Simulation summary

r2SCAN + T-matrix run on 4H-SiC, Au_C center, 4H, hexagonal C site, charge state +3 (remark: not checked against measurements; the defect's scattering is probably a little low; a charged defect's resonance can depend on the cell's size) finished: f_res,min from the phonon scattering phase shifts, sharp or broad resonance = 2.3 THz